DFT results

Formula & Symmetry & System & Functional & Remark & Result \\
\hline
PtAl2 (platinum dialuminide) & Fm-3m, no. 225 & vacancy-mediated cobalt diffusion, substituting for Al, as a complex with a vacant Al site & RPBE on r2SCAN geometries & - & magnetic moment of Co in the lowest-energy state 0 μ_B \\
Ru (ruthenium) & P6_3/mmc, no. 194 & solute Co on the (0001) surface, one Co adatom for each 8.1 Å of step, occupying an hcp hollow on the terrace, with the square-microfaceted close-packed A step, on a non-reconstructed (01-19) vicinal face whose terraces average 10.5 Å across and are bounded alternately by A and B steps & r2SCAN+rVV10 on rescaled PBEsol geometries & this functional magnetizes the slab; a lower electronic state may be missing & atomic magnetic moment of cobalt 2.1 μ_B \\
HfB2 & P6/mmm & Co migration by the interstitial mechanism & DFT (r2SCAN) & - & magnetic moment of Co in the lowest-energy state 0 μ_B; defect-induced volume change upon relaxation, lowest-energy state 21.2 Å3; minimum Co-B distance in the ground state 1.92 Å \\
Mo3Al & Pm-3n, no. 223 & vacancy-mediated cobalt diffusion, substituting for Mo, as a complex with a vacant Mo site & PBEsol on r2SCAN geometries & - & magnetic moment of Co in the lowest-energy state 0 μ_B \\
Cu (copper) & Fm-3m, no. 225 & Co-Ti pair (Co on Cu's site and Ti on Cu's site), 108-site supercell, pair separation 3.60 Å, lattice-site separation 3.57 Å, 4 common host neighbors & DFT (r2SCAN) & a lower filling of the d orbitals may be missing & atomic magnetic moment of cobalt 1.87 μ_B; atomic magnetic moment of titanium 0.01 μ_B \\